Crystal	Symmetry	System	Theory	Remark	Result
pristine W(110)	-	FC6H4NH2 adsorbed, 1.13 nm² surface unit cell, gas-phase pressure of 10 Pa	transition-state theory on optB88-vdW//r2SCAN+rVV10	not checked against measurements	log10 of the equilibrium fractional coverage by the intact molecule at 250 °C, ignoring reactions 0.0
wurtzite Al0.75Sc0.25N with Gd on 4.17% of the cation sites	-	stress-free, one quasi-random Al34Sc12Gd2N48 cell, single domain	DFT (PBEsol)	not checked against measurements	piezoelectric coefficient e33 2.32 C/m2; piezoelectric coefficient e31 -0.73 C/m2; piezoelectric coefficient e15 -0.31 C/m2; piezoelectric modulus e31,f of a laterally clamped film -2.07 C/m2
one H atom captured by and sitting in an O vacancy of amorphous InGaZnO4	-	total charge 0, r(H–Zn) = 1.71 Å, r(H–In) = 1.91 Å, r(H···O) = 2.50 Å to the nearest O	DFT (r2SCAN)	a learned potential made the glass	Bader atomic charge of H -0.46 e
polar orthorhombic (Pca21) HfO2 with Sr on 3.12% of the cation sites and compensating vacancies on 1.56% of the O sites	-	clamped to the polar phase's (001) plane at -2% biaxial strain, in its own lowest orientation, one quasi-random Hf31SrO63 cell	DFT (PBEsol)	not checked against measurements	calculated band-gap energy (counting any defect levels) 3.74 eV
amorphous indium zinc oxide with an atomic In:Zn ratio of 1:3	-	O atom (neighbours Zn at 1.84 Å (which has 3 O), Zn at 1.92 Å (4 O), Zn at 2.01 Å (4 O), Zn at 2.12 Å (5 O); 2.83 Å from the defect) at an O vacancy (charge +2; the missing O was bonded to 2 In and 1 Zn; nearest metals In at 2.3 Å, Zn at 2.3 Å, In at 2.7 Å, Zn at 2.8 Å and Zn at 2.9 Å), broadening width 1 eV, energies corrected to reproduce the experimental peak in ZnO	r2SCAN with half a core hole	not checked against measurements; a learned potential made the glass	cross section at the 1st of 2 maxima in the O K-edge NEXAFS spectrum 0.91 Mb; O K-edge absorption cross section at the 2nd of 2 peaks 1.05 Mb
amorphous-phase Si2N2O	-	one triplet O2 molecule, at one cell's bottleneck, in a ring of 5 Si, 4 N and 1 O atoms, centred 1.9 Å from the nearest atom of the undisturbed glass, closest contact O to O 2.20 Å, at the transition state	r2SCAN+rVV10	a learned potential made the glass; the search can miss sites where the gas takes an electron or reacts; for the intact gas, which may also react with the glass; the gas is partly an ion, which semilocal DFT favours	total Bader charge of the molecule -0.35 e; spin moment on the molecule normalized to the free-molecule value 0.82; molecular bond length d 1.270 Å; max. atomic displ. (host atoms) 0.46 Å; glass strain energy 1.16 eV
Mo(CO)6 adsorbed on Si(110), with one H on each top Si atom	-	coverage 0.80 per nm², intact	r2SCAN+rVV10	-	adsorbate charge state from Bader charge analysis (net charge, electron gain negative) -0.03 e; vacuum level shift upon adsorption -0.04 eV
pristine Ru(0001) surface	-	etch step CCl4(g) → CCl3 (on 2 Ru) + Cl (on 3 Ru), where the CCl3 is held only through its Cl, with no bond from its C to the surface (CCl4 breaking its C-Cl bond), periodic surface cell, 1.01 nm² in area	r2SCAN+rVV10	not checked against measurements; a far lower form of the product probably exists	reaction energy ΔEr from the isolated reactants to the product -2.62 eV
AlRu	No. 221	substrate-free layer, 1.12 nm thick, parallel to the (111) plane, 13 atomic layers, Al-terminated on both sides, ordered H adlayer of 6.5 atoms/nm² on the top surface, T = 300 K, transport along [1-21]	PBEsol on rescaled r2SCAN geometries	not checked against measurements	ballistic conductance per unit width at E − EF = -0.2 eV 12.4 G₀/nm; ballistic conductance per unit width at E − EF = -0.1 eV 12.2 G₀/nm; ballistic conductance per unit width at E − EF = +0.1 eV 10.6 G₀/nm; ballistic conductance per unit width at E − EF = +0.2 eV 9.42 G₀/nm
wurtzite ZnO with 8.33% Ca on the cation sublattice	-	(0001) growth plane, +2% biaxial strain, disorder represented by a single quasi-random Zn44Ca4O48 supercell	r2SCAN+rVV10	-	crystal density 5.381 g cm⁻³; effective polar-mode frequency perpendicular to the c-axis 389 cm-1; effective polar optical phonon frequency parallel to the c axis 340 cm-1
tetragonal polymorph of HfO2 (P42/nmc)	-	pinned to the (101) surface mesh of the polar phase at 0% biaxial strain, own lowest-energy film orientation	DFT (PBEsol)	not checked against measurements	mean optical dielectric constant 5.18
hydroxylated ZrO2(-111) in the monoclinic phase, with 4.5 bridging OH/nm²	-	reaction Zr(NMe2)4 → Zr(NMe2)3* + NMe2* (Zr(NMe2)4 = tetrakis(dimethylamido)zirconium) at a full inhibitor layer of acetic acid (bound by AcOH + OH* → C2H3O2* + H2O; 4.5 per nm²), less one molecule per cell,, 1.33 nm² of surface per supercell	ωB97M-V//r2SCAN+rVV10	not checked against measurements; in the adsorbed product the ligand only bridges to the surface	adsorbed-product state energy with respect to the isolated reactants -0.63 eV
the gas-phase reaction Rh(acac)3 → Rh(acac)2(CH3) + CH3C(O)CHCO	-	acac: acetylacetonate	transition-state theory on r2SCAN-D4//PBE0-D3(BJ) with Lindemann falloff	the same calculation in ωB97M-V missed its lab check on main-group rates; a bond opens before this saddle, over an unknown barrier	log10 of the upper-bound first-order rate constant (s⁻¹) at 300 °C under 100 Pa of N2 -6.7
β-Si3N4	-	iron at the silicon position, charge +1, spin 5/2, about Cs symmetry, nucleus: Fe with 4 N at 1.84 to 2.00 Å, part of the defect and with the most spin	DD-PBE0 on HSE06 geometries	a state with opposed spins is lower; not HSE06's ground state	Voronoi atomic spin population ρ 3.820 electrons
free-standing slab model of the anatase (I41/amd) TiO2 (101) surface containing 4 cation layers	-	2×1 in-plane cell, uptake of 5 H2O per face per 39 Å²	one-shot HSE06 on r2SCAN+rVV10 orbitals and geometries	not checked against measurements; some molecules are loosely bound and turn easily; sensitive to the arrangement of H	IP − IP_bare (each from the bulk valence band edge and averaged over both faces) -0.79 eV
bare GaAs(110)	-	C atom (bonded to 3 H and O) of intact adsorbed MeOH, coverage 0.74 per nm²	r2SCAN ΔSCF on r2SCAN+rVV10 geometries	not checked against measurements	initial-state part of the C 1s shift (relative to C bonded to 3 H and O in gaseous MeOH) 1.41 eV
2,2,6,6-tetramethyl-3,5-heptanedione (enol) adsorbed on TiN(111), with a full layer of NH in the places of the next N	-	not dissociated, surface concentration 0.68E14 cm-2	rev-vdW-DF2	not checked against measurements; an idealized termination	electronic adsorption energy ΔE_ads, exothermic negative -0.71 eV
V_O near the SiO2/4H-SiC interface, polar (0001) and (000-1) faces	-	0.4 Å into the amorphous SiO2 from interface 2, the C face, (000-1), of 4H-SiC against SiO2, total charge 0, reaction: Si-C + H2 → Si-H + H-C	r2SCAN+rVV10	one path at one site in one model; not checked against measurements	EIS relative to neutral site + H2(g) 0.58 eV; transition-state energy relative to the isolated neutral site and gas-phase H2 1.37 eV; EFS relative to neutral site + H2(g) -1.31 eV
Sn in place of one Ni atom 0.2 Å below the Al/Ni-terminated NiAl(110) surface	-	Sn relaxes off the site	rev-vdW-DF2	this method missed its lab check on pure metals	substitution energy (Sn taken from solid α-Sn, Ni returned to ferromagnetic solid Ni) 0.27 eV; segregation energy relative to the equivalent site 4.2 Å below the surface (negative if this site is favored) -3.36 eV
pseudomorphic In0.5Ga0.5P on GaAs(001)	-	mean line of the regular Ga atoms inside the In0.5Ga0.5P in a stack	HSE06 ΔSCF	one small model of the interface; the alloy is an ordered stand-in; includes this model's interface dipole	Ga 2p ΔBE, solid (vs. GaAs VBM) minus GaCl3 gas (vs. vacuum level) -9.50 eV
the gas-phase reaction [ScF3]2 → 2 ScF3	-	-	a collision-limit estimate on ωB97M(2)//PBE0-D3(BJ)	not checked against measurements	upper bound on log10(k∞/s⁻¹) at 200 °C -8.9; upper bound on log10(k∞/s⁻¹) at 300 °C -4.1; upper bound on log10(k∞/s⁻¹) at 400 °C -0.8
bare Ir(111) surface	-	S atom (bonded to H and C, and to Ir of the surface) of intact adsorbed EtSH, surface coverage 0.98 nm⁻²	RPBE ΔSCF on r2SCAN+rVV10 geometries	not checked against measurements	core-level S 2p3/2 binding-energy shift (relative to S bonded to H and C in gaseous EtSH, after adding the adsorbate-free surface's work function) -0.23 eV
gallium-doped Hf0.5Zr0.5O2 in the polar Pca2_1 phase, Ga on 6.25% of cation sites with compensating V_O on 1.56% of O sites	-	(001) growth plane, 0% biaxial strain, disorder represented by a single quasi-random Hf15Zr15Ga2O63 supercell	r2SCAN+rVV10	not checked against measurements	cell length a 5.243 Å; b lattice parameter 5.027 Å; c lattice parameter 5.060 Å
Si0.5Ge0.5(100), with OH on each dimer's Si and H on its Ge, on alternate sides of the row	-	Mo atom (bonded to 2 O and 2 Cl, and to O of the surface) of intact adsorbed MoO2Cl2, coverage 0.82 per nm²	r2SCAN+rVV10	one random arrangement of the alloy; at best metastable, as a reacted form is lower	minimum Mo–O bond length 1.67 Å; longest Mo–O bond length 1.69 Å; minimum Mo–Cl bond length 2.29 Å; longest Mo–Cl bond length 2.30 Å; adsorbate–surface Mo–O bond length 2.35 Å; height h above the top non-H atom of the adsorbate-free slab 1.5 Å